Computed values

Task: estimate the r²SCAN+rVV10 result for a shorted capacitor of tetragonal (P42/nmc) HfO2 (100) between Pt(110) electrodes (8 cation planes thick, clamped to the polar phase's lattice, pseudocubic indices, fourfold axis in the plane along the polar phase's long axis, fcc Pt strained to fit the film, abrupt single-domain model, at the narrower of its two interfaces) (remark: not checked against measurements; the electrode is strained by up to 6.2%; the film didn't stay uniform, so its phase and any polarization are only the starting ones; an electrode reconstructed; the film reconstructed here).
Answer: surface density of contacts between the film's O and the electrode's Pt 7.6 per nm², length of the shortest contact between oxygen in the film and platinum in the electrode 2.02 Å, average O(film)–Pt(electrode) contact distance 2.08 Å, surface density of contacts between the film's Hf and the electrode's Pt 20.4 per nm², length of the shortest contact between hafnium in the film and platinum in the electrode 2.72 Å and average Hf(film)–Pt(electrode) contact distance 3.20 Å